Simulation summary

Calculations on trirutile V2WO6 with PBE+U yield a net magnetic moment μ of 0.44 μB/atom. With LDA, we obtain for SnGe2SeTe2 (space group P3m1, No. 156) (+1.5% biaxial strain in the (0001) plane) a theoretical band-gap energy of 0.31 eV. Calculations on WPtS4 (tungsten platinum sulfide) (space group P2/m, No. 10) with rVV10 yield a formation enthalpy of -0.42 eV per atom. With GGA-PBE, we obtain for Pb2RbPBr2 (space group P-6m2, No. 187) (-1% biaxial strain in the (0001) plane) a strain energy of 1.072 meV per atom and an average in-plane normal stress (+ tensile, − compressive) of -0.490 GPa.